Calculated properties

| compound | space group | system | theory | remark | theoretical band gap [eV] | lab value |
|---|---|---|---|---|---|---|
| Tl3ClBr2 (010) | Immm | 13.0 Å thick layer | r2SCAN+rVV10 | - | 3.1 | - |
| Cd2I3Br | Pm | - | rVV10 | doubtful: it relaxed to a cell whose proportions differ from the given one's by over 8% | 1.9 | - |
| Ga2AsSb | C2/m | - | GGA-PBEsol | - | 0.0 | GaAs0.5Sb0.5 (alloy, F-43m): band gap = 0.81 eV |
| manganese germanide (Mn2Ge) | I4/mmm | (001) surface plane, 12.3 Å thick layer | HSE | - | 0.0 | - |
| Hf-Ru-Sn compound Hf4Ru5Sn | P4/mmm | - | GGA-PBEsol | - | 0.0 | - |
| Mn2Rh6B | Fm-3m | (111) surface, 4.5 Å film | PBEsol+DMFT | - | 0.0 | - |
| TaNbIr4 | P1 | - | OFR2 | - | 0.0 | - |
| vanadium tungsten silicide (VW2Si6) | C222 | (001) surface plane, 12.9 Å thick layer | optB88-vdW | - | 0.0 | - |
| barium calcium telluride (BaCaTe2) | R-3m | - | r²SCAN | - | 1.9 | - |
| Tl2ReCl2Br4 | C2/m | (110) surface, 23.0 Å film | HSE | not the ground state | 2.3 | - |
| Y4N2Te3 (010) | C2/m | 8.1 Å thick layer | AM05 | - | 1.2 | - |
| lithium tantalum oxide (Li2TaO3) | C2/m | (010) surface plane, 13.2 Å thick layer | r²SCAN | - | 0.8 | - |
| Pd5Ag | - | (010) film, about 12 Å thick | HSE | - | 0.0 | - |
| Hf2SnGeO8 | I-4m2 | - | r²SCAN | - | 3.8 | - |
| BaIrGaO6 | P312 | - | HSE | doubtful | 1.0 | - |
| CrAl | P4/nmm | (100) surface, 11.9 Å film | HSEsol | - | 0.0 | - |
| Y3Pt | Pnma | (001) surface, 9.7 Å film | HISS | - | 0.0 | - |
| AgAu2Sn | Cmc21 | - | HSE | - | 0.0 | - |
| lithium copper silicide (LiCu2Si) | Fm-3m | (110) surface plane, 6.0 Å thick layer | HSE | - | 0.0 | - |
| LiSr4Ta2NbO12 | I4/mmm | - | DD-r2SCANH | - | 4.8 | - |
| Mg-Pt-Ag compound Mg6PtAg2 | P-3m1 | (10-11) surface plane, 11.0 Å thick layer | r²SCAN | - | 0.0 | - |
| Ni-Cu-In compound NiCuIn4 | - | (101)-oriented slab, thickness ≈ 7 Å, indexed as {111} in the underlying cubic cell, Sn substituted for the outermost In | HISS | - | 0.0 | - |
| ScHfAs | P4/nmm | - | r²SCAN | - | 0.0 | - |
| low-cristobalite beryllium difluoride | - | - | WC | - | 8.2 | - |
| iridium cobalt germanide (Ir2CoGe4) | - | (110)-oriented slab, roughly 10 angstroms thick, using the ordered phase's crystallographic axes | optB88-vdW | - | 0.0 | - |
| lithium thorium bromide (Li2ThBr6) | P-31m | isolated sheet, 1L nanosheet | HSE06+D3(BJ) | doubtful: the k-points may have missed a band edge, or a crossing of bands | 5.6 | - |
| V3C | Pnma | - | HSE | - | 0.0 | - |
| Ba2ZrS2Te2 | I4/mmm | - | HSE | - | 0.6 | - |
| magnesium silver bismuth antimonide (Mg2Ag2BiSb) | Imma | - | HSE | - | 0.0 | - |
| strontium aluminum tin germanide (Sr3Al2SnGe) | Imm2 | (100) surface plane, 8.7 Å thick layer | HSE | - | 0.0 | - |
| Cu4C4N4SeS3 | Cm | - | GGA-PBEsol | - | 1.8 | - |
| calcium copper silicide (CaCu2Si) | P63/mmc | (10-10) surface plane, 7.0 Å thick layer | HSE | - | 0.0 | - |